Calculated properties

We ran ωB97M-V/C-PCM//B3LYP-D4 on Si-O bond breaking by HF (aqueous, SiO_xN_y cluster model Si(NH2)2(OH)-OSiH3) (plus 3 explicit H2O, etchant conc. 1 M, proceeding associatively) (remark: this method missed its lab check) and found that its Gibbs energy of the reactant complex relative to the separated reactants (25 °C) is 0.5 kJ/mol, its Gibbs energy of the first transition state relative to the separated reactants (Si-O forms, 25 °C) is 33.4 kJ/mol, its Gibbs energy of the first intermediate relative to the separated reactants (adduct, 25 °C) is 1.3 kJ/mol, its Gibbs energy of the second transition state relative to the separated reactants (2 H transfers, 25 °C) is 17.4 kJ/mol, its Gibbs energy of the second intermediate relative to the separated reactants (adduct, 25 °C) is -3.0 kJ/mol and its Gibbs energy of the third transition state relative to the separated reactants (3 H transfers, 25 °C) is 20.6 kJ/mol.
When a F_O-N_O pair in monoclinic HfO2 (space group #14) (charge -1, spin 1/2, on the O site with 4 Hf at a mean 2.20 Å and the O site with 3 Hf at a mean 2.08 Å, about C1 symmetry, nucleus: Hf with 6 O at 2.07 to 2.28 Å and 1 F at 2.17 Å, with the most spin) is calculated with HSE (remark: hardly checked against measurements for such a metal; the orbital term is left out, and may be large; the isotropic part lacks core polarization), the principal ¹⁷⁷Hf hyperfine value (smallest in size) is 2.40 MHz, the principal ¹⁷⁷Hf hyperfine value (middle in size) is -16.4 MHz and the principal ¹⁷⁷Hf hyperfine value (largest in size) is -23.7 MHz.
When the band of the bend of SiH bonded to two Cl and Ge (the lower in wavenumber of 2 such; one mode per cell) at the reacting site after the step SiH2Cl2(g) → SiHCl2* + H* (at the two atoms of one dimer (bare Si and bare Ge)) on Si(001)-2×1 surface without adsorbates (simulation cell of 2.4 nm²) is calculated with rev-vdW-DF2 (remark: the product may have lower forms), the harmonic wavenumber is 704 cm-1.
We ran r²SCAN on Cl substituting for Si at the coincidence interface of Si-terminated CoSi2(111) with N-terminated WC-type TaN(0001) (substituting for Si 2.3 Å from the interface plane, one solute atom per 0.86 nm², matched at 7:12 surface cells, rotated by 10.9°, TaN strained by -2.2% and -2.2%) (remark: not checked against measurements; an idealized interface, with no sites tried inside the TaN; a lower structure may exist; the clean interface may be only metastable) and found that its segregation energy from a substitutional site in bulk CoSi2 (negative if bound) is -0.59 eV.
When Zr-doped SnO2 (P42/mnm, 2.08% of Sn sites substituted, 5.7×10²⁰ cm⁻³) (periodic charge-neutral doping, pristine r2SCAN lattice constants, SOC not included) is calculated with TASK on r2SCAN geometries (remark: not checked against measurements), the dopant scattering potential for electrons (rms matrix element times cell volume, between states 0.57 Å⁻¹ apart and 1.07 eV from the band edge) is 66 eV Å³.
When scission of surface-bound CH3C(C)NCCHN into surface-bound CH3C(C)NC and HCN on the Al/Co termination of CoAl(110) is calculated with harmonic transition-state theory on r2SCAN+rVV10//rev-vdW-DF2 (remark: the same calculation in rev-vdW-DF2 missed its lab check on barriers; the energy of spin polarization is rev-vdW-DF2's; the slab's lower magnetic state isn't used), the log10 of the forward rate constant in s⁻¹ (200 °C) is 0.8, the log10 of the forward rate constant in s⁻¹ (300 °C) is 3.1 and the log10 of the forward rate constant in s⁻¹ (400 °C) is 4.7.
We ran transition-state theory on r2SCAN+rVV10 on the reaction N-H* + RuO4 → N-RuO3(OH)* on TiN(111), with a full layer of NH in the places of the next N (0.93 nm² cell, gas at 10 Pa) (remark: this method missed its lab check on sticking probabilities; a structure isn't fully relaxed; includes a rearrangement of the surface; other bonds change too; the product can fall back, so it assumes a further step that takes 1 s) and found that its log10 of the net rate per site in s⁻¹, ignoring competing reactions (150 °C) is 3.7, its log10 of the net rate per site in s⁻¹, ignoring competing reactions (250 °C) is 3.0, its log10 of the net rate per site in s⁻¹, ignoring competing reactions (350 °C) is 2.4 and its log10 of the net rate per site in s⁻¹, ignoring competing reactions (450 °C) is 2.0.
We ran r2SCAN+rVV10 on the band of the O-H stretch of OH bonded to Ta (3 modes per cell) on a-Ta2O5 (4.7 OH/nm²) (simulation cell of 1.3 nm²) (remark: one small patch, and a learned potential made the glass) and found that its mean length of the stretching bonds is 0.961 Å and its Cartesian force constant between the bond's two atoms (along the bond) is 50.3 eV/Å².
We ran harmonic transition-state theory on rev-vdW-DF2 on the bimolecular surface reaction of Al(CH3)3Br and MoO2Br adsorbates to Al(CH3)2Br and MoO2(CH3)Br adsorbates on the (110) face of molybdenum (remark: this method missed its lab check on barriers; an adsorbate has partly split; a pose with a barely broken bond is lower; the path may rise further; only an estimate, as no saddle converged; a reactant or product has no intact minimum; further bonds break past the saddle) and found that its log10 of the forward rate constant in s⁻¹ (200 °C, per site at unit coverages) is 1.6, its log10 of the forward rate constant in s⁻¹ (300 °C, per site at unit coverages) is 3.4 and its log10 of the forward rate constant in s⁻¹ (400 °C, per site at unit coverages) is 4.6.
We ran ωB97X-D3(BJ) on gaseous IrCp(py)⁺ (doublet, rearranged, cation of: (cyclopentadienyl)(pyridine)iridium) and found that its zero-point energy is 4.822 eV.
When TiO2 in the rutile structure with Al on 2 of the Ti sites and 1 O site left vacant in 8 formula units (lowest-energy arrangement considered, +1% biaxial epitaxial strain, (101) film, SG P1, axes as in ideal rutile) is calculated with LDA (remark: not checked against measurements), the lattice constant a is 4.528 Å, the lattice constant b is 4.549 Å, the lattice constant c is 2.920 Å, the volume per formula unit is 30.07 Å³ and the largest deviation of a cell angle from 90° is 1.7 degrees.
We ran LDA on r2SCAN+rVV10 geometries on a metal-ferroelectric-metal stack of (001)-oriented P4mm KNbO3 and Rh(001) electrodes at zero bias (17 cation planes thick, ending in NbO2, fcc Rh strained to fit the film, abrupt single-domain model) (remark: not checked against measurements; sensitive to the k-mesh; carriers spilled into the film in r2SCAN+rVV10, so barriers and fields reflect a pinned band edge, not the interface) and found that its out-of-plane electric field in the film (negative if it opposes the polarization) is -1.8 MV/cm.
We ran HISS on substitutional F on the O site in amorphous Ga-Zn-O (Ga:Zn = 1:5) (O site whose first shell was Zn at 1.96, 2.00, 2.02 and 2.03 Å, electron chemical potential at the CBM, atomic chemical potentials set by ½F2 and ½O2) (remark: a learned potential made the glass; not checked against measurements; one site in one model; the ion has left its site, so it's more like an interstitial near a neutral vacancy) and found that its formation energy (charge -1) is 0.49 eV.
We ran binary-encounter-Bethe (BEB) theory on Hartree-Fock orbitals with an ωB97M-V threshold on gaseous CdO (name: cadmium monoxide) (remark: not checked against measurements; spin-contaminated) and found that its electron-impact ionization rate coefficient (Maxwellian electrons, kT = 2 eV) is 2.6e-16 m³/s, its electron-impact ionization rate coefficient (Maxwellian electrons, kT = 3 eV) is 1.6e-15 m³/s, its electron-impact ionization rate coefficient (Maxwellian electrons, kT = 5 eV) is 8.5e-15 m³/s and its electron-impact ionization rate coefficient (Maxwellian electrons, kT = 10 eV) is 3.9e-14 m³/s.
We ran RPBE on Au (space group #225) (shear plane (110), shear direction [1-10], remaining stresses zero) (remark: so low a stress is rough, and there may be a later peak) and found that its true shear stress (at 1.4% shear strain) is 0.13 GPa, its true shear stress (at 3.5% shear strain) is 0.32 GPa, its true shear stress (at 7% shear strain) is 0.56 GPa, its true shear stress (at 10.5% shear strain) is 0.69 GPa, its true shear stress (at 12.2% shear strain) is 0.72 GPa and its true shear stress (at 14% shear strain) is 0.73 GPa.
When a Zn atom (bonded to 4 O at 1.93 to 2.07 Å) in non-crystalline In–Ga–Zn oxide with [In]:[Ga]:[Zn] = 1:3:6 (undefected host, quenched structure no. 1) is calculated with HSE06 on r2SCAN geometries (remark: such values missed their lab check; a learned potential made the glass), the quadrupole coupling C_Q of ⁶⁷Zn is -18.2 MHz.
When the removal of one surface atom as GaCl3(g) on rearranged bare (010)-oriented beta-Ga2O3 surface that has adsorbed 5.1 × 10¹⁴ HCl molecules/cm² (cell area 1.37 nm²) is calculated with RPBE//r2SCAN+rVV10 (remark: not checked against measurements; a rebuilt layer, which a real surface needn't reach; an upper bound), the removal energy (at the easiest site found, with any ligands taken from the surface) is 1.51 eV.
We ran BEEF-vdW on rev-vdW-DF2 geometries on an ordered monolayer of the phosphonic acid C10H6F17O3P (R-PO(OH)2 → RPO3H* + ½ H2, R = 1H,1H,2H,2H-perfluorodecyl) on clean Cu(111) (grafting density 3.04 molecules/nm², 1 per simulation cell) (remark: not checked against measurements) and found that its reaction energy per molecule (from the uncoated surface and the gas, negative if favourable) is -1.65 eV and its work function of the uncoated surface is 4.98 eV.
When Mo2BC (space group #63) (structure optimized with r2SCAN, axes chosen so that b > a > c) is calculated with r2SCAN + Boltzmann transport with a constant mean free path (remark: this method missed its lab check; the lattice has imaginary phonons at 295 K in one or more functionals; so anisotropic that a polycrystal's value can lie far from the mean), the ordinary weak-field Hall coefficient at 295 K (negative if electron-like) (field along a) is -1.50 ×10⁻¹⁰ m³/C, the ordinary weak-field Hall coefficient at 295 K (negative if electron-like) (field along b) is -1.71 ×10⁻¹⁰ m³/C, the ordinary weak-field Hall coefficient at 295 K (negative if electron-like) (field along c) is -2.61 ×10⁻¹⁰ m³/C and the ordinary weak-field Hall coefficient at 295 K (negative if electron-like) (averaged over directions) is -1.94 ×10⁻¹⁰ m³/C.
We ran ωB97M-V//PBE0-D3(BJ) on the gas-phase reaction Ni(CO)3(SMe2) → Ni(CO)3 + Me2S (remark: this method missed its lab check) and found that its bond dissociation enthalpy at 298 K is 71.2 kJ/mol, its Gibbs energy of reaction at 298 K and 1 bar is 25 kJ/mol, its Gibbs energy of reaction at 500 K and 1 bar is -9 kJ/mol and its Gibbs energy of reaction at 700 K and 1 bar is -42 kJ/mol.
We ran GGA-PBEsol on Ruddlesden-Popper-type Ca3Ti2O7 (stress-free crystal, space group 36 (Cmc21), undistorted RP cell directions, a no longer than b) (remark: the same calculation in r2SCAN+rVV10 missed its lab check; the cell is polar, so this may be a frozen ferroelectric's response) and found that its soft-mode frequency along a is 128 cm-1, its soft-mode frequency along b is 128 cm-1, its soft-mode frequency along c is 212 cm-1, its soft-mode share of the ionic permittivity along a is 0.37, its soft-mode share of the ionic permittivity along b is 0.37 and its soft-mode share of the ionic permittivity along c is 0.29.
When the gas-phase dissociation Nb(NtBu)Br3⁺ → NbBr3⁺ + NtBu is calculated with ωB97M-V//ωB97X-D3(BJ) (remark: not checked against measurements), the dissociation energy at 0 K is 4.12 eV.
When a defect-free freestanding 1H-MoSe2 monolayer with one Ar atom on it (at the transition state for permeation) is calculated with r2SCAN+rVV10, the distance from the sheet's mid-plane is 0.00 Å, the Bader charge of Ar is -0.19 e, the shortest distance from the guest Ar to the sheet's Mo is 2.29 Å, the widening of the opening (mean in-plane move of the nearest atoms away from the guest) is 0.38 Å, the largest displacement of an atom of the sheet is 0.38 Å and the deformation energy of the sheet is 4.07 eV.
When Cr_In in cubic In2O3 (charge-state-specific ground-state geometry) is calculated with r²SCAN (remark: its two charges lie on unlike sites or axes; not checked against measurements), the transition level above valence band (+1/0) is 0.91 eV, the pressure coefficient of the transition level's height above the valence band (+1/0) is 9 meV/GPa and the pressure coefficient of the transition level's depth below the conduction band (+1/0) is 25 meV/GPa.
We ran PBE0-D3(BJ)//ωB97X-D3(BJ) on dissociative electron attachment to gas-phase AlCl(AsH3) yielding Al(AsH3)⁻ + Cl (remark: not checked against measurements) and found that its thermochemical threshold energy at 0 K is 4.27 eV.
When CF4 adsorbed on 4H-SiC(0001), with one OH on each top Si atom (coverage 1.02 per nm², intact) is calculated with r2SCAN+rVV10 (remark: an idealized termination), the deformation energy of the surface is 0.00 eV, the deformation energy of the adsorbate is 0.00 eV, the interaction energy of the deformed adsorbate and surface is -0.23 eV, the nonlocal dispersion term of the adsorption energy is -0.15 eV, the zero-point energy change on adsorption is 0.01 eV and the highest harmonic wavenumber of the adsorbate is 1239 cm-1.
When Na_i in hexagonal BN is calculated with r2SCAN+rVV10 (remark: a lower state may be missing), the unpaired electrons (charge +1) is 0.0 and the unpaired electrons (charge 0) is 1.
We ran r²SCAN on TaN (space group #187) (WC-type, uniaxial tension along [10-11], other stress components relaxed) and found that its distance between the Ta-N neighbours that the load stretches most (at 11.7% tensile strain) is 2.584 Å, its distance between the Ta-N neighbours that the load stretches most (at 12.5% tensile strain) is 2.618 Å, its distance between the Ta-N neighbours that the load stretches most (at 13.8% tensile strain) is 2.677 Å and its distance between the Ta-N neighbours that the load stretches most (at 15% tensile strain) is 2.732 Å.
When the etch step *Ir + *F → IrF(g) (the Ir is an adatom, and takes F from the terrace) on Ir(111) with 1.0×10¹⁴ cm⁻² F adsorbed on the terrace (cell area 1.02 nm²) is calculated with rev-vdW-DF2//r2SCAN+rVV10 (remark: not checked against measurements; its electronic state is in doubt; the open-shell product is less sure), the desorption energy of the gaseous product is 4.98 eV.
We ran DD-PBE0 on HSE06 geometries on a N_As-V_As pair in zinc-blende GaAs (charge state 0, total spin 1/2, approximate point group C1) (remark: this charge is never the stable one) and found that its net spin on all the As atoms is 0.32 electrons, its net spin on all the Ga atoms is 0.61 electrons and its net spin on all the N atoms is 0.08 electrons.
We ran r2SCAN+rVV10 on an antiparallel bilayer of ZrSe2 midway between AbC AcB and AbC BaC stacking (under a vertical pressure of 2 GPa, sites lettered from the bottom, anions in capitals) (remark: not checked against measurements) and found that its energy (enthalpy) relative to AbC AcB stacking is 25.26 meV per unit cell and its interlayer spacing between the facing atomic planes is 3.002 Å.
When one impact of a neutral 25 eV Ar atom on Si0.5Ge0.5(100)-(2×1), with one Cl on each dimer atom (incident along the normal, on a line that passes 0.53 Å from Cl 2.0 Å above the top and 1.22 Å from Ge at the top, slab at 0 K, at the moment of the greatest force on the projectile) is calculated with RPBE on r2SCAN geometries (remark: not checked against measurements; one trajectory, not a mean), the potential energy (relative to the slab at rest and the projectile far away) is 12.77 eV.